DFT results

At the DFT-r2SCAN level, a Ga atom (with a share of the trapped electrons; neighbours O at 1.84, 1.85 and 2.04 Å; nearest metal In at 2.71 Å; 2.52 Å from the defect) at interstitial H (charge -1; as a hydroxyl; nearest metals Ga at 2.4 Å, Ga at 2.5 Å, In at 3.1 Å, Ga at 3.3 Å and Ga at 3.3 Å) in amorphous 1:2:1 indium-gallium-zinc oxide (remark: such values missed their lab check; a learned potential made the glass; metals trap two of the electrons, and in HSE06 such forms are almost never as stable as charge +1; includes a lasting rearrangement of the glass) shows a ⁷¹Ga quadrupole coupling C_Q (eQV_zz/h) of 27.3 MHz and a quadrupole asymmetry parameter η of 0.55.